Computed values

Cr2Cs6O5 (space group Cm, monoclinic) was studied in WC, where its mean density of states in a window of roughly ±0.4 eV centred on E_F equals 0.353 states/eV per atom, its spin polarization P close to the Fermi level equals 27.23 % and its largest local spin magnetic moment μ_spin equals 2.088 μ_B.